monoclinic ZrO2 (P21/c), -0.75% uniaxial strain along [010] / PBEsol / longest Zr–X distance (X = first-shell neighbor) 2.250 Å / strain averaged over the two transverse directions 0.364 %